Computed values

Calculations on Se incorporated on the Sb sublattice in ZnSiSb₂ (space group I-42d, #122) (1 of 32 replaced) with HSE06 (remark: doubtful) yield a ΔE_sub of 0.37 eV. Calculations on Hf₃NbC₂Si₂(11-20) (space group P3m1, #156) (film thickness 4.8 Å) with r2SCAN yield an average distance from each atom to its closest neighbor of 2.240 angstrom, an extent of the slab's atomic coordinates along the surface normal of 3.310 angstrom and a closest atom–atom distance of 2.040 angstrom. With optB86b-vdW, we obtain for ZrTaNbMoS₈ (space group Pmm2, #25) (remark: doubtful: it includes the strain energy of another functional's geometry) a ZrTa₂MoS₈–ZrNb₂MoS₈ mixing energy (Pmm2 endmembers as reference) of 2.080 meV atom⁻¹. With HSE06, we obtain for Ba₂PdAu₆Si(11-20) (space group R-3m, #166) (film thickness 9.9 Å) (remark: doubtful: it includes the strain energy of another functional's geometry) a surface energy σ of 0.59 J/m^2. With r2SCAN+D3(BJ), we obtain for Bi substituting for Mo (site 2 of 2) in VMo2TaS8 (space group Pmm2) (1 in 4) a ΔE_sub of 5.28 eV. Calculations on Mn incorporated on the Ti sublattice (site 1 of 4) in HfTi₄NbN₆ (space group P3m1, #156) (1 of 16 replaced) with r2SCAN (remark: doubtful: the cells may differ in a second way, such as a distortion that only some of them made, so their differences needn't come from the stated change) yield a ΔE_sub of 2.67 eV. With r2SCAN-L, we obtain for Ga incorporated on the B sublattice in Ta₂CrB₂ (space group P4/mbm, #127) (1 of 12 replaced) (remark: doubtful: it includes the strain energy of another functional's geometry) a ΔE_sub of 2.86 eV. Calculations on Ge substituting for O (next to 4 La) in La2Zr2O7 (space group Fd-3m) (1 in 28) with r2SCAN yield a cell length a of 10.96 angstrom and a relative change in mean atomic volume of 3.945 %.